{"compound": "HfN", "space_group": "No. 225", "system": "freestanding 0.64 nm (110) film, 4 atomic layers, 300 K, current along [1-10]", "method": "PBEsol on rescaled r2SCAN geometries", "remark": "not checked against measurements; functionals differ widely on its moments; a lower magnetic state may have been missed", "ballistic-limit G/W (chemical potential shift Δμ = -0.2 eV) [G₀/nm]": 5.15, "ballistic-limit G/W (chemical potential shift Δμ = -0.1 eV) [G₀/nm]": 4.60, "ballistic-limit G/W (chemical potential shift Δμ = +0.1 eV) [G₀/nm]": 8.38, "ballistic-limit G/W (chemical potential shift Δμ = +0.2 eV) [G₀/nm]": 10.1}
{"compound": "OsSi", "space_group": "Pm-3m", "system": "free-standing 0.44 nm thick (100) film, 3 atomic layers, both faces Si-terminated, 300 K, current along [010]", "method": "PBEsol on rescaled r2SCAN geometries", "remark": "not checked against measurements", "conductance per unit width in the ballistic limit [G₀/nm]": 4.66, "G_ballistic/A [×10¹⁵ S/m²]": 0.820, "ballistic conductance per unit area relative to bulk": 1.84, "conductivity relative to bulk at the same constant relaxation time": 0.977}
{"compound": "Pt2Al3", "space_group": "No. 164", "system": "freestanding 1.9 nm (10-10) film, 16 atomic layers, both faces Al-terminated, 300 K, current along [1-210]", "method": "RPBE on rescaled r2SCAN geometries", "remark": "not checked against measurements", "conductance per unit width in the ballistic limit [G₀/nm]": 9.62, "G_ballistic/A [×10¹⁵ S/m²]": 0.388, "ballistic conductance per unit area relative to bulk": 0.820, "conductivity relative to bulk at the same constant relaxation time": 0.756}
{"compound": "Ti", "space_group": "No. 194", "system": "freestanding 1.86 nm (0001) film, 8 atomic layers, 300 K, current along [1-100]", "method": "RPBE on rescaled r2SCAN geometries", "remark": "not checked against measurements; functionals differ widely on its moments", "conductance per unit width in the ballistic limit [G₀/nm]": 14.2, "G_ballistic/A [×10¹⁵ S/m²]": 0.588, "ballistic conductance per unit area relative to bulk": 0.978, "conductivity relative to bulk at the same constant relaxation time": 0.821, "majority-spin fraction of the ballistic conductance [%]": 52}
{"compound": "Co", "space_group": "P63/mmc", "system": "free-standing 0.79 nm thick (0001) film, 4 atomic layers, with 9.6 O atoms/nm² adsorbed in an ordered layer on the top face, 300 K, current along [11-20]", "method": "RPBE on rescaled PBEsol geometries", "remark": "not checked against measurements", "ballistic-limit G/W (chemical potential shift Δμ = -0.2 eV) [G₀/nm]": 8.76, "ballistic-limit G/W (chemical potential shift Δμ = -0.1 eV) [G₀/nm]": 8.48, "ballistic-limit G/W (chemical potential shift Δμ = +0.1 eV) [G₀/nm]": 8.83, "ballistic-limit G/W (chemical potential shift Δμ = +0.2 eV) [G₀/nm]": 8.79}
{"compound": "HfSi2", "space_group": "No. 63", "system": "freestanding 1.09 nm (001) film, 6 atomic layers, 300 K, current along [100]", "method": "PBEsol + non-self-consistent spin-orbit coupling on rescaled r2SCAN geometries", "remark": "not checked against measurements", "conductance per unit width in the ballistic limit [G₀/nm]": 4.82, "G_ballistic/A [×10¹⁵ S/m²]": 0.344, "ballistic conductance per unit area relative to bulk": 0.932, "conductivity relative to bulk at the same constant relaxation time": 0.820}
{"compound": "RuSi", "space_group": "No. 221", "system": "freestanding 3.06 nm (100) film, 21 atomic layers, both faces Si-terminated, 300 K, current along [010]", "method": "RPBE on rescaled r2SCAN geometries", "remark": "not checked against measurements", "conductance per unit width in the ballistic limit [G₀/nm]": 19.7, "G_ballistic/A [×10¹⁵ S/m²]": 0.494, "ballistic conductance per unit area relative to bulk": 1.11, "conductivity relative to bulk at the same constant relaxation time": 0.687}
{"compound": "NbAs", "space_group": "I41md", "system": "free-standing 2.95 nm thick (001) film, 20 atomic layers, unlike faces with the top one Nb-terminated, with 8.3 F atoms/nm² adsorbed in an ordered layer on the top face, 300 K, current along the more conductive in-plane <100> axis", "method": "r2SCAN", "remark": "not checked against measurements", "conductance per unit width in the ballistic limit [G₀/nm]": 8.68, "G_ballistic/A [×10¹⁵ S/m²]": 0.228, "ballistic conductance per unit area relative to bulk": 4.52, "conductivity relative to bulk at the same constant relaxation time": 3.76}